* B1 HfC: r²SCAN net spin moment 0.00 μB per atom
* CdGe₃Te₄ (space group R3m): r²SCAN mean atomic volume 28.2 Å³ per atom
* MgBe₂S₃ (space group Cc): r²SCAN+rVV10 largest principal value of the r2SCAN BTE lattice thermal conductivity tensor at room temperature 22.51 W/(m K)
* Sn₃O₄ (space group P4₂/mbc): r²SCAN mean atomic volume 16.8 Å³ per atom
* RbNb6S8 (space group P-6): r²SCAN ΔE_f -1.36 eV atom⁻¹
* La₄BiPdSe₃ (space group R3m): r²SCAN+rVV10, from the optical spectrum intraband plasma energy ħω_p 3.62 eV
* Hf(SeO3)2 (space group P-3): r²SCAN+D4 mean atomic volume 15.2 Å³ per atom
* NaBiW2O8 (space group I-4): r²SCAN ΔE_f -2.16 eV atom⁻¹
* Ca₂ReO₄(AsO₄) (space group I4̄): r²SCAN ΔE_f -2.36 eV atom⁻¹
* WBSe₂S (space group P3m1): HSE06+D3 net spin moment 0.00 μB per atom
* HfTi₂Mo (space group F4̄3m): PBEsol crystallographic density D_x 8.99 g/cm^3, E_compound − E_competing phases 123 meV per atom, density of states at the Fermi level 1.91 per eV per atom
* Li₆Ca₂SnS₆ (space group R3̄): r²SCAN bulk modulus 50 GPa
* Cu₂Si₂O₅ (space group I4/mmm): r²SCAN+U mean atomic volume 16.6 Å³ per atom
* La₂TeBr₂ (space group R3̄m): r²SCAN+rVV10, from the optical spectrum intraband plasma energy ħω_p 3.03 eV
* CO2 (space group P42/mnm): r²SCAN G-modulus 4 GPa, elastic modulus (E) 10 GPa [experiment: CO2 (solid, Pa-3): Young's modulus = 13.12 GPa (80 K)]
* ZnMnS₂ (space group P4̄m2), temperature: 300: Boltzmann equation in the hybrid HSE06 mean relative phonon linewidth at room temperature (BTE, HSE06) 1.81 %, fractional contribution of the wave-like channel to κ_ph at room temperature (BTE, HSE06 force constants) 0.35 %